r²SCAN predicts that Li4AlGa3Se8 [I-4m2, No. 119] has a heat of formation of -1.09 eV/atom. r²SCAN gives Y2P2TeSe [P-1, No. 2] a heat of formation of -1.42 eV/atom. PBEsol predicts that NiPtS2 [I4122, No. 98] has a heat of formation of -0.40 eV/atom. rev-vdW-DF2 predicts that a two-dimensional crystal of Bi2Sb2S3Se3 [Pmc21, No. 26] (layer number N = 1) (remark: doubtful: it includes the strain energy of another functional's geometry) has a heat of formation of -0.24 eV/atom.